* AgTlI₂ (#140): r2SCAN+rVV10 formation energy from the elements -0.51 eV/atom
* Co7Ge (C2/m): r2SCAN formation energy from the elements 0.00 eV/atom
* Ti₉Ba₂Sb₉ (#8): r2SCAN+rVV10 formation energy from the elements -0.70 eV/atom
* AlSi₂₃C₂₃N (#156): r2SCAN formation energy from the elements -0.32 eV/atom
* Nb₂Sc₆C₇ (#5): r2SCAN formation energy from the elements -0.51 eV/atom
* LuRb₃H₆ (#14): HSE06 formation energy from the elements -0.31 eV/atom
* InMgLiF₆ (#150): r2SCAN formation energy from the elements -3.24 eV/atom
* Mo₁₃Se₂₅ (#146): r2SCAN formation energy from the elements -0.69 eV/atom